When atomic Cl adsorbed on Co/Si-terminated CoSi(100) precovered with 1.9 (EtCp) per nm² (slab cell with a surface area of 1.56 nm²) is calculated with rev-vdW-DF2, the net Bader charge on the adsorbate is -0.58 e, the work function change on adsorption is 0.27 eV and the highest harmonic wavenumber of the adsorbate is 250 cm-1.
When CH3 adsorbed on the Ru(10-15) surface precovered with 5.9 × 10^14 C2H5/cm² (slab cell with a surface area of 1.35 nm²) is calculated with rev-vdW-DF2 (remark: the layer rearranges into a higher form than its reference, and a lower one may exist; the layer has a lower arrangement that the search missed; the search may have missed a lower arrangement of the layer), the net Bader charge on the adsorbate is -0.27 e, the work function change on adsorption is -0.08 eV and the highest harmonic wavenumber of the adsorbate is 3007 cm-1.